DFT results

A C atom (in C9H24HfN3; bonded to 3 H and C; one of 3 alike) of the adsorbed product of the step O-H* + Hf(NEtMe)4 → O-Hf(NEtMe)3* + HNEtMe on hydroxylated (010) face of beta-Ga2O3 bearing 5.8 terminal and 5.8 bridging OH groups per square nanometer (adsorbed at an areal density of 0.73/nm²) was studied in PBEsol ΔSCF on r2SCAN+rVV10 geometries (remark: not checked against measurements; the product may have lower forms), where its C 1s core-level shift (CLS) relative to the C atom with 3 H and one C as nearest neighbors in the free Hf(NEtMe)4 molecule equals -0.81 eV.
rock-salt ZnO co-doped with 16.7 at.% Na and 16.7 at.% Al (cation basis) (0 GPa, Zn32Na8Al8O48 quasirandom supercell, single configuration) was studied in HSE06 on r2SCAN+rVV10 geometries (remark: not checked against measurements), where its VBM relative to wurtzite, aligned at the anions equals -0.66 eV and its conduction-band offset relative to the wurtzite phase, aligned at the anions equals 0.45 eV.
An Al atom (bonded to 5 O at 1.79 to 1.98 Å; 5.5 Å into the amorphous Al2O3 from the interface) in a stack of a-Al2O3/a-InGa3Zn2O8 stack was studied in HSE06 ΔSCF (remark: atoms' shifts narrowly missed their lab check; one small model of the interface; the frozen core made Al's shifts 12% off in test molecules), where its ΔEB(Al 2p) referenced to the average line position inside the a-Al2O3 layer equals -0.01 eV.
gaseous TeOCl2 (name: dichlorooxotellurium) was studied in ωB97M-V without VV10//ωB97X-D3(BJ), where its electric dipole moment equals 3.40 D.
ScIr3B4 (#176) (relaxed using the r2SCAN functional) was studied in LAK + Boltzmann transport with a constant mean free path (remark: the same calculation in r2SCAN missed its lab check), where its normal Hall coefficient at 295 K (low field along a, negative for n-type conduction) equals 33.3 ×10⁻¹⁰ m³/C, its initial slope dρ_H/dB of the ordinary Hall resistivity at 295 K for B ∥ c (negative if electron-like) equals 14.0 ×10⁻¹⁰ m³/C and its orientationally averaged weak-field ordinary Hall coefficient at 295 K equals 26.8 ×10⁻¹⁰ m³/C.
Within HSE06 on r2SCAN geometries, an O atom (bonded to 1 Ga and 2 Zn at 1.79 to 1.97 Å) in a-InGaZnO4 (cooling rate 3 K/ps) (defect-free, melt-quenched sample 8) (remark: such values missed their lab check; a learned potential made the glass) is found to have a ¹⁷O QCC (C_Q) of 5.07 MHz.
the surface reaction chain-C6(ads) → CCCCC(ads) + C(ads) on Ir(111) (chain-C6: a chain of bare carbon atoms) was studied in harmonic transition-state theory on rev-vdW-DF2 (remark: this method missed its lab check on barriers), where its log10(kf/s⁻¹) at 200 °C equals -1.5, its log10(kf/s⁻¹) at 300 °C equals 1.0, its log10(kf/s⁻¹) at 400 °C equals 2.9 and its log10 of the reverse rate constant in s⁻¹ at 300 °C, per site at unit coverages equals 0.4.
Within B3LYP-D4/C-PCM with no outer waters, aqueous-phase [Cu(NH3)3]+ (trigonal planar, singlet) is found to have a N–H distance for the bond involving the most positive hydrogen atom of 1.024 Å, a ZPE correction of 294.1 kJ/mol, a harmonic Cu–ligand symmetric stretching frequency of 349 cm-1 and a Cu coordination number of 3.
Randomly placed B atoms on C sites in WC (P-6m2) (11.8 per 100 lattice sites, or 24% of the C sites) was studied in DFT (PBEsol), where its typical B–B NN distance equals 2.87 Å, its typical interatomic distance from boron to the closest carbon atom equals 2.86 Å, its typical interatomic distance from boron to the closest tungsten atom equals 2.21 Å, its typical C–C NN distance equals 2.85 Å, its typical interatomic distance from carbon to the closest tungsten atom equals 2.19 Å and its typical W–W NN distance equals 2.84 Å.
polar orthorhombic (Pca21) ZrO2 with Lu on 3.12% of the cation sites and Ta on 3.12% of the cation sites (stress-free, one quasi-random Zr30LuTaO64 cell, uniform polarization reversal with the polar and spacer layers swapping roles) was studied in r2SCAN+rVV10 (remark: not checked against measurements), where its energy offset of the reversed-polarization state from the starting state, without dopant migration equals -0.1 meV per formula unit and its switched charge density along c divided by two (Ps) equals 53.5 μC/cm².
HfO2:Ba (Pca2₁, 3.12% cation-site substitution, 1.56% of O sites vacant for charge balance) ((001) film with εxx = εyy = +3% in the film plane, one quasirandom Hf31BaO63 supercell, monodomain, index 1 for the long axis, index 3 for the polarization direction relative to fluorite) was studied in r2SCAN+rVV10, where its clamped-ion contribution to the piezoelectric constant e33 equals 0.50 C m⁻², its ionic contribution to the piezoelectric coefficient e33 equals -3.62 C m⁻² and its clamped-ion component C33 of the elastic tensor equals 411 GPa.
A missing oxygen atom complexed with a carbon-for-oxygen substitution in c-In2O3 (charge +1, spin 1/2, about C1 symmetry, nucleus: C with 4 In at 2.11 to 2.45 Å, part of the defect and with the most spin) was studied in hybrid DFT (HSE06) (remark: this charge is never the stable one), where its principal ¹³C hyperfine coupling constant of smallest magnitude equals 5.29 MHz, its middle principal component of the carbon-13 HFC tensor (ordered by magnitude) equals 7.09 MHz, its principal ¹³C hyperfine coupling constant of largest magnitude equals 185 MHz and its core-polarization contribution to the ¹³C isotropic hyperfine coupling constant equals -72.6 MHz.
Within DFT (r2SCAN), a phosphorus-for-silicon substitution complexed with an oxygen-for-carbon substitution in 4H-SiC (#186) (most stable geometry for each charge state) (remark: the pair may not be bound; one charge would lose its carrier to a band; not checked against measurements) is found to have a (3+/2+) CTL above the VBM of -0.14 eV, a pressure coefficient of ε(+3/+2) − EV of 5 meV/GPa and a pressure coefficient of EC − ε(+3/+2) of -3 meV/GPa.
Within DFT (r2SCAN), GaAs (space group F-43m) doped with 6.9×10²⁰ cm⁻³ Be occupying 3.12% of the Ga sublattice (periodic charge-neutral doping, pristine r2SCAN lattice constants, SOC not included) (remark: not checked against measurements) is found to have an EV − EF of 0.221 eV and an EC − EF of 1.178 eV.
A C atom (bonded to 3 F and C; one of 2 alike) of gaseous (hexafluoroacetylacetonato)(vinyltrimethylsilane)copper (Cu(hfac)(vtms)) (isolated gas-phase molecule) was studied in HSE06 ΔSCF on r2SCAN+rVV10 geometries (remark: its lab check passed, but lacked some of these elements), where its C 1s BE (vs. E_vac, one-point calibration to experiment) equals 298.40 eV and its XPS chemical shift of C 1s vs. C bonded to 4 H in CH4(g) equals 7.56 eV.
A surface Hf atom (bonded to 6 O, and to Cl of the adsorbate; 1.6 Å below the adsorbate-free surface's top heavy atom; one of 2 alike) beside intact adsorbed HfCl4 on hydroxylated monoclinic HfO2(-111) surface (2.3 terminal OH/nm², 2.3 bridging OH/nm²) (adsorbed at an areal density of 0.76/nm²) was studied in PBEsol ΔSCF on r2SCAN+rVV10 geometries (remark: its lab check passed, but had no case like this; partly dissociated, with a bond stretched by over 18%; its calibration, in a metal, may not carry over; at best metastable, as a reacted form is lower; a bond of the surface opens; less sure for a transition metal in a compound), where its Hf 4f7/2 core-electron binding energy (CEBE) from the adsorbate-free substrate's vacuum level on a scale anchored to one measured line equals 21.13 eV.
Within HSE06 on r2SCAN+rVV10 geometries, monoclinic (P21/c) ZrO2 with Ga on 6.25% of the cation sites, Sc on 6.25% of the cation sites and compensating vacancies on 3.12% of the O sites (stress-free, one quasi-random Zr28Ga2Sc2O62 cell) (remark: not checked against measurements; the polar phase is strongly distorted) is found to have a relative energy (polar Pca2_1 phase = 0) of -54.2 meV per formula unit.
An H atom (neighbours Zn at 1.75 Å (which has 5 O), Ga at 2.13 Å (4 O); nearest O at 2.22 and 2.32 Å) with the most spin in its sphere at interstitial H (charge 0; as H on metal; nearest metals Zn at 1.7 Å, Ga at 2.1 Å, Ga at 2.6 Å, Ga at 2.7 Å and Ga at 3.1 Å) in amorphous indium gallium zinc oxide with an atomic ratio of In:Ga:Zn = 1:4:1 was studied in DFT (r2SCAN) (remark: a learned potential made the glass; this form is never the stable one in HSE06), where its ¹H isotropic hyperfine coupling constant equals 1007 MHz, its principal value of A(¹H) with the smallest magnitude equals 1006 MHz, its ¹H hyperfine interaction along the principal axis of second-strongest coupling equals 1006 MHz and its ¹H hyperfine coupling tensor principal component (largest in magnitude) equals 1010 MHz.
Within ωB97X-D3(BJ), the transition state of the gas-phase reaction Ti(N(CH3)2)4 + Si(OH)(NH2)3 → Ti(OSi(NH2)3)(N(CH3)2)3 + HN(CH3)2 (singlet path; second reactant: a molecular model of a silanol on nitride; surface modeled: silicon nitride) is found to have a modulus of the imaginary frequency ω‡ of 234 cm-1 and a Hirshfeld partial charge summed over the first reactant's atoms of -0.01 e.
Within HSE06 ΔSCF on r2SCAN geometries, F on O's site next to a vacancy of Mg in MgO (Fm-3m) (charge -1, atom: F with 5 Mg at 2.06 to 2.18 Å, part of the defect) (remark: such values missed their lab check, which had only other elements) is found to have a F 1s XPS chemical shift vs. F on the O site (q = +1) of -1.24 eV.
Within ωB97M-V//ωB97X-D3(BJ), gaseous IrOF4 (name: tetrafluorooxoiridium) (remark: spin-contaminated) is found to have a change in anion energy upon geometry optimization from the neutral structure of -0.84 eV.
The reaction Si-CH3 + H2O → Si-OH + CH4 of one molecule with one Si-CH3 bond in organosilicate glass (SiCOH) with one methyl group to each Si (modelled as Si22C22O33H66) (at one 1.85 Å bond picked for a low transition state, with the attacked Si bonded to 2 O and 2 C, and the leaving C to 3 H and 1 Si at angles of 111°, 111° and 113° to the bond) was studied in PBE0-D3(BJ) on r2SCAN+rVV10 geometries (remark: barely checked against measurements; the glass is a bond-switching model; probably about 0.2 eV too low, to judge by coupled cluster on molecules), where its energy of the transition state with respect to the separated reactants (free molecule and glass) equals 1.74 eV and its activation energy relative to the molecule's lowest-energy state next to the bond equals 2.15 eV.
Within r2SCAN+rVV10, ZrO2:N in the monoclinic P21/c phase, N on 3.12% of the anion sublattice, compensating V_O on 1.56% of sites (lattice-matched to the (111) plane of the polar phase at +2% biaxial strain, in its own lowest-energy orientation, Zr32O61N2 supercell) (remark: not checked against measurements) is found to have a calculated band-gap energy (counting any defect levels) of 3.6 eV.
An N atom (bonded to 2 C; one of 2 alike) of gaseous 1,4-di-tert-butyl-1,4-diazabutadiene (tBu-dad) (isolated gas-phase molecule) was studied in HSE06 ΔSCF on r2SCAN+rVV10 geometries, where its N 1s BE (vs. E_vac, one-point calibration to experiment) equals 403.95 eV and its XPS chemical shift of N 1s vs. N bonded to 3 H in NH3(g) equals -1.57 eV.
Within HSE06 on r2SCAN geometries (VASP), selenium on an arsenic site at a coherent twin boundary (CTB) on (111) in GaAs (#216) (ortho-twin, in the +1 charge state) (remark: not checked against measurements; uncertain by about 0.005 eV from the potential step across the fault) is found to have a dopant segregation energy at the site closest to the fault plane, taken from the side of the polar fault with the lower dopant energy, negative values meaning segregation is favored of -0.022 eV.
Within optB88-vdW//r2SCAN+rVV10, dicarbonyl(cyclopentadienyl)cobalt adsorbed on clean (0001) surface of ruthenium (slab cell with a surface area of 1.01 nm²) (remark: not checked against measurements) is found to have an energy change on adsorption of the intact molecule (negative if bound) of -3.14 eV.
polar orthorhombic (Pca21) Hf0.5Zr0.5O2 ((101) thin film under +2% biaxial strain, one quasirandom Hf16Zr16O64 supercell) was studied in DFT (LDA) (remark: not checked against measurements), where its calculated band-gap energy equals 4.0 eV.
Within HSE06 on r2SCAN+rVV10 geometries, anatase-type TiO2 with Ti-site co-doping by 2 Sc and 1 Mo per 16 formula units (lowest-energy config. found, stress = 0, SG P-4m2) (remark: not checked against measurements) is found to have a calculated band-gap energy of 3.6 eV.
gaseous HfCp2(NH2)2⁻ (doublet, anion of: diamidobis(cyclopentadienyl)hafnium) was studied in ωB97X-D3(BJ) (remark: more diffuse functions might bind the anion more; the ion is at best metastable), where its Hirshfeld partial charge on hafnium equals 0.48 e, its Hirshfeld charge per Cp ligand equals -0.41 e, its net charge of each amido ligand from Hirshfeld population analysis equals -0.33 e, its unpaired spin population on hafnium from Hirshfeld analysis equals 0.51, its Hirshfeld spin population on each cyclopentadienyl ligand equals 0.20 and its integrated Hirshfeld spin density on each amido ligand equals 0.04.
Within DFT (PBEsol), monoclinic ZrO2, space group P21/c, doped with samarium (18.8% of cation sites) and containing 4.69% compensating oxygen vacancies (0 GPa, Zr26Sm6O61 quasirandom supercell, single configuration) (remark: not checked against measurements; the polar phase is strongly distorted) is found to have a relative energy (polar Pca2_1 phase = 0) of -4.7 meV per formula unit.
CO2* → CO* + O* on Mo(110) was studied in r2SCAN+rVV10//rev-vdW-DF2 (remark: the same calculation in rev-vdW-DF2 missed its lab check), where its activation barrier relative to the adsorbed reactant equals 0.30 eV and its TS energy vs. gas-phase reactant equals -1.47 eV.
OSiO adsorbed on Co/Si-terminated CoSi(100) was studied in rev-vdW-DF2, where its shortest interfacial O–Si bond, adsorbate O to surface Si equals 1.76 Å, its shortest interfacial Si–Co bond, adsorbate Si to surface Co equals 2.27 Å, its shortest bond between an Si atom of the adsorbate and an Si atom of the surface equals 2.44 Å and its longest oxygen-silicon bond length in the adsorbate equals 1.73 Å.